Simulation summary

Within r2SCAN meta-GGA, a Zn atom (bonded to 4 O; 3.60 Å from the defect) at an O vacancy holding one H (charge -1; as H on metal; the missing O was bonded to 1 In, 1 Ga and 1 Zn; nearest metals Ga at 1.8 Å, Zn at 2.1 Å, In at 2.6 Å, Zn at 2.7 Å and Zn at 3.3 Å) in amorphous InGaZnO4 (remark: such values missed their lab check; a learned potential made the glass; it may ionize in a larger cell; metals trap two of the electrons, and in HSE06 such forms are almost never as stable as charge +1; includes a lasting rearrangement of the glass) is found to have a ⁶⁷Zn quadrupolar coupling constant C_Q of 17.4 MHz and an EFG asymmetry parameter η of 0.49.
The reaction Ti(NMe2)4 → C8H23N4Ti* + H* (by C-H scission; Ti(NMe2)4 = tetrakis(dimethylamido)titanium) at a full inhibitor layer of aniline (bound by aniline → C6H6N* + ½ H2; 1.9 per nm²), less one molecule per cell, on bare Ru(0001) (1.57 nm² cell) was studied in rev-vdW-DF2//r²SCAN+rVV10 (remark: not checked against measurements), where its saddle-point energy relative to the isolated reactants equals -1.67 eV, its activation energy Ea referenced to the adsorbed state equals 0.43 eV, its inhibitor-induced shift in transition-state energy (inhibited minus uninhibited surface, each at its best site) equals 0.98 eV and its reaction energy with the products still adsorbed, referenced to the separated reactants equals -2.65 eV.
Within r²SCAN+rVV10, the etch step (*N)2(*NH)SiF + HCl(g) → (*N)2SiClF···*NH2 (HCl adding across the Si-N back bond (to *NH)) on β-Si3N4(0001) with surface group densities of 6.0 nm⁻² for OH and 6.0 nm⁻² for NH (1.50 nm² surface cell) (remark: the surface is metastable, as it has a lower form; charges from the smooth valence density) is found to have a total Bader charge of the gas-derived atoms in the adsorbed product state of -0.22 e.
Within r²SCAN-D4//ωB97X-D3(BJ), the gas-phase dissociative ionization e⁻ + AlH2(OMe) → AlH2 + OCH3⁺ (rearranged) + 2 e⁻ (remark: not checked against measurements) is found to have a thermodynamic threshold energy at 0 K of 12.08 eV.
The point defect C_As in ordered In0.75Al0.25As in P-43m, no. 215 (ordered alloy, chemical potentials referenced to the elemental phases) was studied in HSE06 hybrid DFT (remark: not checked against measurements), where its formation energy (EF = Eg/2) equals 3.13 eV, its stable charge state q at midgap EF equals -1 e and its energy of formation for net charge -1 with the electron chemical potential at the VBM equals 3.65 eV.
the gas-phase reaction MoHCl3 → MoCl2 + HCl was studied in transition-state theory on r²SCAN-D4//PBE0-D3(BJ) (remark: not checked against measurements; the products need a change of spin), where its base-10 logarithm of the high-pressure limiting rate constant (in s⁻¹) at 200 °C equals -14.6, its base-10 logarithm of the high-pressure limiting rate constant (in s⁻¹) at 300 °C equals -9.5 and its base-10 logarithm of the high-pressure limiting rate constant (in s⁻¹) at 400 °C equals -5.9.
Within PBE0-D3(BJ)/SMD//B3LYP-D4, water attack on cluster-modeled SiO2 (Si(OSiH3)3-OSiH3) with Si-O bond rupture in aqueous solution (3 additional explicit water molecules, pure water, associative mechanism) (remark: this method missed its lab check) is found to have a reactant-complex free energy at 25 °C, referenced to the free reactants of 28.5 kJ mol⁻¹, a ΔG for forming the first intermediate, an adduct, from the separate reactants at 25 °C of 65.5 kJ mol⁻¹, a relative Gibbs energy of the adduct INT2 (25 °C, separated reactants as zero) of 87.2 kJ mol⁻¹ and a Gibbs energy ΔG of the post-reactive complex relative to the reactants at infinite separation (25 °C) of 27.0 kJ mol⁻¹.
CH3CHC adsorbed on N/Ti-terminated TiN(100) was studied in RPBE//rev-vdW-DF2 (remark: the same calculation in rev-vdW-DF2 missed its lab check), where its E_f (vs. CH4(g), H2(g)) equals 4.69 eV.
Within CCSD(T)//PBE0-D3(BJ), the gas-phase reaction Sb(OiPr)3 + NH3 → Sb(NH2)(OiPr)2 + iPrOH (remark: not checked against measurements) is found to have a reaction enthalpy ΔHr at T = 298 K of 37.4 kJ mol⁻¹.
gas-phase ligand exchange between SiF4 and BH3 to form SiHF3 and BH2F was studied in PBE0-D3(BJ)//ωB97X-D3(BJ) (remark: not checked against measurements), where its activation enthalpy at 298 K relative to the separated reactants on the singlet surface equals 46.2 kJ mol⁻¹.
Within DFT (PBEsol), Si randomly substituted for Rh in RhSi in P2_13, no. 198 (6.2 defects per 100 lattice sites, i.e. 12% of the Rh sublattice) (remark: the lattice partly rebuilt itself on relaxing; a cell changed shape, which a film might not allow; not fully relaxed) is found to have a N(EF) of 0.32 states/(eV atom).
Within r²SCAN on r²SCAN+rVV10 geometries, an O atom (bonded to C and Bi; one of 3 alike) of gaseous tris(tert-butoxo)bismuth (Bi(OtBu)3) (isolated molecule) is found to have an atoms-in-molecules (AIM) charge on O in the ground state of -1.15 e, a QTAIM charge of O in the presence of the core hole, including the hole's charge of -0.70 e and a range (max − min) of O 1s shifts over like atoms in the initial-state approximation of 0.11 eV.